DFT results

1. GdMnSi (space group #129): TM net magnetic moment 3.11 μB per atom [measured: saturation moment per atom 1.7 μB (PbFCl type, 77 K, magnetisation)]
2. Hf2FeN (space group P63/mmc): HSE12s largest spin moment on one atom 2.568 μB
3. In2B2P3As (space group P3m1): OFR2 computed band gap 0.00 eV
4. Sr6AsP2At3 (space group #15): HSE density 4.905 g/cm³, mean distance to the nearest neighbour 3.182 Å, lattice constant a 7.935 Å, lattice constant b 13.74 Å, lattice constant c 16.27 Å, β of the conventional cell 99.36 °
5. TiNi3 (space group #194): RPA@r2SCAN formation energy -0.41 eV per atom [measured: TiNi3 (D024, P63/mmc): formation enthalpy -140 kJ/mol]
6. La2Ir4GaSi3 (space group P-4m2): SevenNet-0 (machine-learned potential) volume 18.2 Å³ per atom
7. CaFe5 (space group #191): SCAN net magnetic moment 2.23 μB per atom
8. BaCa2Zn2CdSn (space group #160): optB88-vdW computed band gap 0.00 eV
9. lanthanum chromate(V) (LaCrO4) (space group #88), AFM, alternating (001) planes: r²SCAN largest spin moment on one atom 0.958 μB, energy relative to the ferromagnetic start 3.20 meV per Cr atom
10. Cu3In2Sn3 (space group #166), at the lattice parameters of Ag3In2Sn3: LDA (remark: doubtful) density of states within about 0.2 eV of the Fermi level 0.351 states/eV per atom
11. TlH2N (space group #11), +1% (001) biaxial strain: HSE (remark: doubtful: a label or description may not fit the structure that was computed) computed smallest direct gap 1.900 eV
12. ordered BaPdSe0.5S1.5 (space group #2): r²SCAN formation energy -1.43 eV per atom
13. Fe9O10 (space group #2): GGA-PBEsol (remark: not the ground state) computed band gap 0.00 eV
14. ordered In0.6Ga0.4Sb0.4As0.6 (space group #8): r²SCAN volume 28.6 Å³ per atom
15. Pt5AlGe (space group P4/mmm): PET-OMAD-S (machine-learned potential) volume 15.3 Å³ per atom
16. K2AcBiS4 (space group #10): B3LYP computed band gap 3.10 eV